First-principles data

[DFT (PBEsol)] tetragonal Mn3NiSn8 in P422 (remark: not the ground state; doubtful: the cell and its end members may not have kept one structure): energy of mixing from NiSn2 and MnSn2 in the I4/mcm structure = 20.06 meV/atom